{"formula": "ilmenite-type LiNbO3", "sg": "R-3", "xc": "MACE-MPA-0 (machine-learned potential)", "energy relative to the C2/c structure [meV/atom]": -17.45}